Q: What does GGA-PBE give for Ag2AlGaTe4 (I-4)?
A: The volume is 31 Å^3/atom.

Q: What does HSE06@PBE give for Bi2O2Se (I4/mmm) ((001) plane strained biaxially by +1.5%)?
A: The computed E_g is 1.0 eV.

Q: What does PET-OMAD-S (machine-learned potential) give for CsK3Br4 (Pm-3m)?
A: The aggregate shear-wave velocity V_S is 1.508 km/s and the Debye temperature from elastic wave velocities is 147.7 K.

Q: What does GW (G0W0@LDA) give for InP (+1.5% equibiaxial strain in (001), other strain components zero)?
A: The computed E_g is 1.0 eV.
Experiment gives unstrained InP (F-43m) a band gap of 1.35 eV (300 K).